{"formula": "La₅SbTe₄", "sg": "I4/mmm, tetragonal", "xc": "r2SCAN+rVV10", "maximum ρλ over the transport axes [×10⁻¹⁶ Ω m²]": 21.3}
{"formula": "Ca₃YCo₈P₈", "sg": "P4/mmm, tetragonal", "xc": "r2SCAN meta-GGA", "maximum ρλ over the transport axes [×10⁻¹⁶ Ω m²]": 17.1, "transport spin polarization P_t [%]": 32}
{"formula": "O", "sg": "Fmmm, orthorhombic", "xc": "r2SCAN+rVV10", "enthalpy of formation [eV per atom]": -0.09}
{"formula": "Y₂Rh₃Ir₃B₄", "sg": "P2/m, monoclinic", "xc": "r2SCAN meta-GGA", "ε_2^inter(3 eV)": 15, "ε_2^inter(5 eV)": 8.6}
{"formula": "Ca₃Ag₃Au₂", "sg": "P6̄2m, hexagonal", "xc": "r2SCAN meta-GGA", "free-carrier plasma energy without interband screening [eV]": 4.64, "minimum unscreened plasma energy over polarizations [eV]": 4.39, "lowest plasmon energy ħω_pl [eV]": 9.00, "quasi-static Q_LSPR (−ε_1/ε_2) at 633 nm": 1.2, "opaque-surface solar absorptance α_sol [%]": 31, "light transmittance τ_v of a 10 nm layer [%]": 44}
{"formula": "Ca2Rh4ZnGe3", "sg": "P-4m2", "xc": "r2SCAN meta-GGA", "C11 [GPa]": 177, "C12 [GPa]": 85.8, "C13 [GPa]": 111, "C33 [GPa]": 174, "C44 [GPa]": 38.0, "C66 [GPa]": 51.0}
{"formula": "SrSn₃Se₄", "sg": "Pm, monoclinic", "xc": "r2SCAN+rVV10", "VB1–VB2 splitting [eV]": 0.25}
{"formula": "Zr4C2As", "sg": "Cmcm", "xc": "r2SCAN meta-GGA", "400–700 nm absorption cross section per volume of a sphere in water in the small-particle limit [μm²/μm³]": 14, "700–1350 nm absorption cross section per volume of a sphere in water in the small-particle limit [μm²/μm³]": 5.7}